crystal; symmetry; system; functional; remark; result
orthorhombic ordered Ta₀.₁₈₇₅Nb₀.₈₁₂₅; No. 38; -; r2SCAN+SOC; -; density of states N(E) averaged over approximately E_F ± 0.4 eV 1.355 states/eV per atom
tetragonal SrIn₈(100) slab; No. 139; 9.8 Å film; DFT (PBEsol); doubtful: the cells may differ in a second way, such as a distortion that only some of them made, so their differences needn't come from the stated change; WF 3.95 eV
cubic Rb₂NbCl₆; No. 225; -; vdW-DF3-opt1; doubtful: the average over energy may be far from the value at the Fermi level itself, and can even change the other way; density of states N(E) averaged over approximately E_F ± 0.4 eV 0.750 states/eV per atom
cubic In₄Bi₃Sb; No. 215; -; GAM; -; mixing energy relative to InSb and InBi in the F-43m structure 5.741 meV/atom